DFT results

B3LYP-D4/C-PCM gives the first intermediate in the aqueous oxidation of the Si-As bond of SiH2(OH)-AsH2 (a cluster model of arsenic-doped silicon) by H2O2 with F⁻ (3 further explicit waters, etchant at 1 mol/L, its parts already together, multistep oxidation; at this point: adduct) a d(Si–As) for the bond to the leaving group of 2.607 Å, a length of the new Si-F bond of 1.731 Å and an angle of the new bond relative to the bond to the leaving group of 175 degrees. B3LYP-D4/C-PCM gives the first transition state in the aqueous oxidation of the Si-As bond of SiH2(OH)-AsH2 (a cluster model of arsenic-doped silicon) by H2SO5 (3 further explicit waters, etchant at 1 mol/L, its parts already together, multistep oxidation; at this point: As-O forms and O-O breaks) a d(Si–As) for the bond to the leaving group of 2.377 Å and an absolute value of the imaginary frequency of 530 cm⁻¹.